First-principles data

We ran r2SCAN on HSE06 geometries on a F–Hf defect pair (F_O–Hf_Al) in α-alumina (R3̄c, #167) (charge +1, spin 1/2, about C1 symmetry, nucleus: Al with 6 O at 1.84 to 2.00 Å, 3.61 Å from the atom with the most spin) and found that its quadrupole coupling eQVzz/h of ²⁷Al is -3.96 MHz and its net spin on the atom (in its Voronoi cell) is 0.004 electrons.